| Crystal | Space group | Case | Functional | CBM effective mass [m0] |
|---|---|---|---|---|
| rhombohedral La2MgGeO6 | R-3, #148 | - | PBEsol | 2.24 |
| hexagonal Mo2WSe6 | P-6m2, #187 | -3% (0001) biaxial strain | rev-vdW-DF2 | 0.47 |
| cubic ordered Mg0.25Zn0.75Se | P-43m, #215 | - | r2SCAN | 0.15 |
| triclinic C16H8N2 | P-1, #2 | at 2 gigapascals | LDA | 1.76 |